Computed values

r2SCAN+rVV10 run on gaseous InF(C2H5)2 finished: dimerisation energy (per dimer, negative if bound) = -2.10 eV
rev-vdW-DF2//r2SCAN+rVV10 run on gaseous GaF2Cl (remark: only r2SCAN+rVV10 has a lab check's verdict) finished: dimerisation energy (per dimer, negative if bound) = -1.48 eV
rev-vdW-DF2//r2SCAN+rVV10 run on gaseous Al(CH3)3 (remark: only r2SCAN+rVV10 has a lab check's verdict) finished: dimerisation energy (per dimer, negative if bound) = -0.88 eV